Calculated properties

Formula & Space group & System & Theory & Remark & Result \\
\hline
zinc-blende SiGe & - & [001]–[110] shear strain: +3.6% & GFN1-xTB (tight binding) & - & E(ε) − E(0) 4.510 meV atom⁻¹; shear stress component 1.746 GPa \\
rhombohedral barium fluorotitanate (BaTiF6) & No. 166 & - & B3LYP & - & theoretical Eg^dir 6.944 eV \\
tetragonal Mo2H & No. 141 & at the lattice parameters of V2H & GGA-PBEsol & - & DOS within ~0.4 eV of EF 0.658 states/eV per atom \\
Mo2AlC & R-3m & on the lattice of Ti2AlC & GGA-PBEsol & - & DOS within ~0.2 eV of EF 1.107 states/eV per atom; Fermi velocity averaged over the Fermi surface 2.980 10⁵ m/s \\
orthorhombic Ga2Al2As3Sb & No. 38 & - & HSE & - & theoretical Eg^dir 0.875 eV \\
rhombohedral BaIrGe2 & No. 166 & - & HSE & - & Debye temperature ΘD from the average sound velocity 234.4 K \\
rhombohedral tantalum disulphide (TaS2) & No. 166 & -0.8% [1-100] uniaxial strain & rVV10 & - & DOS within ~0.2 eV of EF 0.534 states/eV per atom; Fermi velocity averaged over the Fermi surface 4.975 10⁵ m/s; E(ε) − E(0) 0.572 meV atom⁻¹; σ (uniaxial, tension positive) -1.169 GPa \\
rhombohedral Ta2Si3Ge5 & No. 160 & - & LDA & - & DOS within ~0.2 eV of EF 0.560 states/eV per atom \\
tetragonal LaGa6Zn & No. 123 & - & GGA-PBEsol & - & lowest zone-center optical phonon frequency (negative if imaginary) 43.62 1/cm; phonon-limited basal-plane resistivity at 300 K 11.54 micro-ohm cm; c-axis resistivity due to electron-phonon scattering at 300 K 49.54 micro-ohm cm; λe-ph 0.455; electronic MFP λe (T = 300 K) 9.064 nm \\
orthorhombic Ta5Rh & No. 65 & - & HISS & - & DOS within ~0.2 eV of EF 0.575 states/eV per atom \\
C15 CaAl2 & No. 227 & - & HSE & - & DOS within ~0.2 eV of EF 0.415 states/eV per atom \\
triclinic MgCdSn2P2As2 & No. 1 & - & GGA-PBEsol & - & electron band mass 0.05 m₀ \\
tetragonal TaNbCu3Al3 & No. 99 & - & HSE & - & single-crystal elastic constant C33 199.6 GPa; single-crystal elastic constant C44 71.52 GPa; Hill-averaged Poisson ratio 0.294; speed of sound (longitudinal, polycrystalline) 5.498 km s⁻¹; vt (polycrystal) 2.967 km s⁻¹; Debye temperature ΘD from the average sound velocity 401.8 K \\
H2SO4 & C2/c & at 3 GPa & DD-r²SCANH & - & theoretical Eg 11.35 eV \\
tetragonal SrAg2P2 & No. 139 & - & SOGGA & - & E_form -0.47 eV/atom \\
cubic HfZr3CN3 & No. 221 & - & PET-OMAD-S (machine-learned potential) & - & Voigt–Reuss–Hill shear modulus 146.4 GPa; polycrystalline Young's modulus (Hill) 363.9 GPa; single-crystal elastic constant C11 518.4 GPa; single-crystal elastic constant C12 94.64 GPa; single-crystal elastic constant C44 113.8 GPa; Hill-averaged Poisson ratio 0.243 \\
orthorhombic HgZn2Te3 & No. 44 & - & r²SCAN & without LO-TO splitting & highest Γ-point phonon frequency 179 1/cm \\
tetragonal Zr3GeO8 & No. 121 & -2% (110) biaxial strain & HSE & - & theoretical Eg^dir 5.725 eV \\
tetragonal GaAlNP & No. 115 & - & LAK & doubtful: it includes the strain energy of another functional's geometry & E_form -0.61 eV/atom \\
rhombohedral RbLaSeTe & No. 160 & - & GGA-PBEsol & - & E_form -1.61 eV/atom \\
monoclinic TaNb3S8 & No. 12 & - & r²SCAN & doubtful: it includes the strain energy of another functional's geometry & E_form -1.19 eV/atom \\
Ga4Te3Se3 & P1 & - & PBEsol+D3(BJ) & - & atomic volume 26.2 A^3/atom \\
tetragonal Cs4TlCl5 & No. 79 & - & GGA-PBEsol & - & lowest zone-center optical phonon frequency (negative if imaginary) 34.08 1/cm; mean electronic dielectric constant ε∞ 2.780; directionally averaged long-wavelength refractive index 1.667; optical anisotropy Δn (ne − no) -0.003 \\
orthorhombic MgPt5 & No. 65 & +0.75% [100] uniaxial strain & GGA-PBEsol & - & atomic volume 15.0 A^3/atom \\
rhombohedral Pb4CdS5 & No. 166 & - & optB88-vdW & doubtful: it includes the strain energy of another functional's geometry & E_form -0.69 eV/atom \\
tetragonal BeCd2S2Se & No. 119 & - & GGA-PBEsol & - & E_form -0.65 eV/atom \\
rhombohedral La2SnN & No. 166 & at the lattice parameters of Y2SnN & HSE & - & DOS within ~0.2 eV of EF 0.281 states/eV per atom; Fermi velocity averaged over the Fermi surface 5.690 10⁵ m/s \\
Mg2SeTe & R3m & - & GGA-PBEsol & without LO-TO splitting & highest Γ-point phonon frequency 296 1/cm \\
tetragonal CaCu2GeSi & No. 107 & - & r²SCAN & - & ρ0 × λ (∥ c) 9.898 10⁻¹⁶ Ω m² \\
trigonal Na2LiRhH6 & No. 164 & -1.6% (0001) biaxial strain & PET-MAD-S 1.6 (machine-learned potential) & - & atomic volume 11.1 A^3/atom \\
orthorhombic NbCoMo4 & No. 35 & +2.4% (001) biaxial strain & rVV10 & - & DOS within ~0.2 eV of EF 0.781 states/eV per atom \\
trigonal Y3PTe2 & No. 164 & - & vdW-DF3-opt2 & - & atomic volume 26.5 A^3/atom \\